La3Ru [Pnma, No. 62], Ru-site Pt (Pt_{Ru}), sublattice concentration 1/8
functional: r²SCAN
substitution energy: -1.69 eV

SrAsH [P21/m, No. 11]
functional: PBEsol
formation energy: -0.74 eV/atom